Computed values

According to HSE06, a lanthanum-for-zirconium substitution in baddeleyite (zirconium(IV) oxide) (charge 0, spin 1/2, about C1 symmetry, nucleus: Zr with 7 O at 2.06 to 2.26 Å, 6.83 Å from the atom with the most spin) (remark: a lower, rearranged state exists; the isotropic part is numerically unsure by about 3 MHz; the isotropic part lacks core polarization) has an isotropic ⁹¹Zr hyperfine coupling a of -1.78 MHz.